First-principles data

HCHO* dissociation to HCO* and H* on the Ir(111) surface at a Cp precoverage of 1.9 nm⁻², lateral cell area: 1.61 nm² by harmonic transition-state theory on RPBE//rev-vdW-DF2 (remark: the layer has a lower arrangement that the search missed; the saddle is mainly another motion than the bond's breaking) => log10(k_1/s⁻¹), forward step, T = 200 °C 12.8, log10(k_1/s⁻¹), forward step, T = 300 °C 12.8, log10(k_1/s⁻¹), forward step, T = 400 °C 12.8, lg(k_rev/s⁻¹) at 300 °C, site-normalised, unit coverages 5.8
Ru(C2H5)Cl3* → Ru(C2H4)Cl3* + H* on Al/Ru-terminated RuAl(110) by harmonic transition-state theory on r2SCAN+rVV10//rev-vdW-DF2 (remark: the same calculation in rev-vdW-DF2 missed its lab check on barriers; the slab's lower magnetic state isn't used) => log10(k_1/s⁻¹), forward step, T = 200 °C 9.1, log10(k_1/s⁻¹), forward step, T = 300 °C 9.8, log10(k_1/s⁻¹), forward step, T = 400 °C 10.2, lg(k_rev/s⁻¹) at 300 °C, site-normalised, unit coverages 6.2
dissociation of adsorbed SiH3Cl into adsorbed SiH2Cl and H on the Si-terminated C54-TiSi2(111) surface precovered with 1.7 C6H6/nm², lateral cell area: 1.82 nm² by harmonic transition-state theory on r2SCAN+rVV10//rev-vdW-DF2 (remark: the same calculation in rev-vdW-DF2 missed its lab check on clean surfaces' barriers; a pose with a barely broken bond is lower; an adsorbed state may be short-lived) => log10(k_1/s⁻¹), forward step, T = 200 °C 12.3, log10(k_1/s⁻¹), forward step, T = 300 °C 12.4, log10(k_1/s⁻¹), forward step, T = 400 °C 12.5
dissociation of adsorbed MoCl4 into adsorbed MoCl3 and Cl on O-precovered Mo(321) (10.8 O atoms per nm²), lateral cell area: 1.11 nm² by harmonic transition-state theory on rev-vdW-DF2 (remark: this method missed its lab check on clean surfaces' barriers; the layer rearranges into a higher form than its reference, and a lower one may exist; it may split as it lands; may be too fast, as any rise to the separated fragments isn't counted) => log10(k_1/s⁻¹), forward step, T = 200 °C 8.9, log10(k_1/s⁻¹), forward step, T = 300 °C 9.6, log10(k_1/s⁻¹), forward step, T = 400 °C 10.1
the reaction Rh(hfac)* + O* → Rh* + CF3C(O)2CHC(CF3)O* on Rh(100), hfac: hexafluoroacetylacetonate by harmonic transition-state theory on rev-vdW-DF2 (remark: this method missed its lab check on barriers; a bond is so stretched that an adsorbate may be little more than its pieces; the saddle is only one stage's, and another may be higher; the barrier may be too low, as DFT didn't follow the whole path; the barrier may be far too high, as the path may not begin at the reactant's lowest pose; DFT didn't follow the whole path) => base-10 logarithm of the per-site forward rate constant in s⁻¹ at 200 °C and unit coverages -3.5, base-10 logarithm of the per-site forward rate constant in s⁻¹ at 300 °C and unit coverages -0.8, base-10 logarithm of the per-site forward rate constant in s⁻¹ at 400 °C and unit coverages 1.1
reaction Al(hfac)* → Al* + hfac* on Al/Cu-terminated θ-CuAl2(101), hfac: hexafluoroacetylacetonate by harmonic transition-state theory on RPBE//rev-vdW-DF2 (remark: a much lower path may exist) => log10(k_1/s⁻¹), forward step, T = 200 °C 3.2, log10(k_1/s⁻¹), forward step, T = 300 °C 4.9, log10(k_1/s⁻¹), forward step, T = 400 °C 6.2
cleavage of SiH3Cl* into SiH2Cl* and H* on CoSi(100) with Co/Si termination and 1.9 preadsorbed Cp per nm², lateral cell area: 1.56 nm² by harmonic transition-state theory on optB88-vdW//rev-vdW-DF2 (remark: the same calculation in rev-vdW-DF2 missed its lab check on clean surfaces' barriers; it may split as it lands) => log10(k_1/s⁻¹), forward step, T = 200 °C 8.9, log10(k_1/s⁻¹), forward step, T = 300 °C 9.7, log10(k_1/s⁻¹), forward step, T = 400 °C 10.3
CH3CH2CH* → CH3CH2C* + H* on Si/Ti-terminated Ti5Si3(0001) by harmonic transition-state theory on r2SCAN+rVV10//rev-vdW-DF2 (remark: the same calculation in rev-vdW-DF2 missed its lab check on barriers; run without spin, with rev-vdW-DF2's change with spin added; the program warned about an electronic state) => log10(k_1/s⁻¹), forward step, T = 200 °C 8.8, log10(k_1/s⁻¹), forward step, T = 300 °C 9.5, log10(k_1/s⁻¹), forward step, T = 400 °C 10.0, lg(k_rev/s⁻¹) at 300 °C, site-normalised, unit coverages -1.3
the reaction CHC* → CH* + C* on Al-terminated Ni2Al3(10-11) by harmonic transition-state theory on RPBE//rev-vdW-DF2 => log10(k_1/s⁻¹), forward step, T = 200 °C -1.5, log10(k_1/s⁻¹), forward step, T = 300 °C 1.0, log10(k_1/s⁻¹), forward step, T = 400 °C 2.8, lg(k_rev/s⁻¹) at 300 °C, site-normalised, unit coverages -11.6
formation of NH2* and HI* from NH3* and I* on the silicon-terminated HfSi(210) surface (indexed with b < c < a) by harmonic transition-state theory on RPBE//rev-vdW-DF2 (remark: a lower minimum lies just before the saddle) => base-10 logarithm of the per-site forward rate constant in s⁻¹ at 200 °C and unit coverages -4.9, base-10 logarithm of the per-site forward rate constant in s⁻¹ at 300 °C and unit coverages -1.9, base-10 logarithm of the per-site forward rate constant in s⁻¹ at 400 °C and unit coverages 0.3
loss of one Br atom from adsorbed MoBr3 to the surface, forming MoBr2* and Br*, on Si-terminated Mo5Si3(110) by harmonic transition-state theory on RPBE//rev-vdW-DF2 => log10(k_1/s⁻¹), forward step, T = 200 °C 6.9, log10(k_1/s⁻¹), forward step, T = 300 °C 7.8, log10(k_1/s⁻¹), forward step, T = 400 °C 8.5, lg(k_rev/s⁻¹) at 300 °C, site-normalised, unit coverages 6.5
tmeda(ads) → CH3N(CH2)CH2CH2N(CH3)CH3(ads) + H(ads) on the Co/Si-terminated CoSi2(110) surface, tmeda: tetramethylethylenediamine by harmonic transition-state theory on optB88-vdW//rev-vdW-DF2 (remark: the same calculation in rev-vdW-DF2 missed its lab check on barriers) => log10(k_1/s⁻¹), forward step, T = 200 °C 4.2, log10(k_1/s⁻¹), forward step, T = 300 °C 5.9, log10(k_1/s⁻¹), forward step, T = 400 °C 7.1, lg(k_rev/s⁻¹) at 300 °C, site-normalised, unit coverages 5.5, log10 of the fraction of gas-phase collisions with the surface that lead to reaction at 300 °C -0.5
CH3CH2I(a) → CH3CHI(a) + H(a) on Ru(0001) precovered with 1.3 2,3-dimethylbutadiene/nm², 1.59 nm² cell, dmbd: 2,3-dimethylbutadiene by harmonic transition-state theory on RPBE//rev-vdW-DF2 (remark: only an estimate, as no saddle converged; further bonds break past the saddle) => log10(k_1/s⁻¹), forward step, T = 200 °C -2.7, log10(k_1/s⁻¹), forward step, T = 300 °C 0.1, log10(k_1/s⁻¹), forward step, T = 400 °C 2.0
reaction Ni(EtCp)2* → Ni(EtCp)* + (EtCp)* on Ni/Si-terminated NiSi(111) precovered with 3.9 CH3 per nm², lateral cell area: 1.54 nm² by harmonic transition-state theory on RPBE//rev-vdW-DF2 (remark: a lower path may have been missed; DFT didn't follow the whole path; may be too fast, as any rise to the separated fragments isn't counted; the reactant is unbound in this method, so this means little) => log10(k_1/s⁻¹), forward step, T = 200 °C -4.3, log10(k_1/s⁻¹), forward step, T = 300 °C -1.3, log10(k_1/s⁻¹), forward step, T = 400 °C 0.8
elementary step AlCl3* → AlCl2* + Cl* on the Al/Cu-terminated η2-CuAl(001) surface, with cell axes ordered b < c < a by harmonic transition-state theory on RPBE//rev-vdW-DF2 => log10(k_1/s⁻¹), forward step, T = 200 °C 5.0, log10(k_1/s⁻¹), forward step, T = 300 °C 6.4, log10(k_1/s⁻¹), forward step, T = 400 °C 7.3, lg(k_rev/s⁻¹) at 300 °C, site-normalised, unit coverages 8.4, log10 of the fraction of gas-phase collisions with the surface that lead to reaction at 300 °C 0.0
cleavage of AlH3F* into AlH3* + F* on a D0₂₃ ZrAl3(110) slab terminated by Al by harmonic transition-state theory on r2SCAN+rVV10//rev-vdW-DF2 (remark: the same calculation in rev-vdW-DF2 missed its lab check on barriers) => log10(k_1/s⁻¹), forward step, T = 200 °C 10.8, log10(k_1/s⁻¹), forward step, T = 300 °C 11.2, log10(k_1/s⁻¹), forward step, T = 400 °C 11.5, lg(k_rev/s⁻¹) at 300 °C, site-normalised, unit coverages 8.7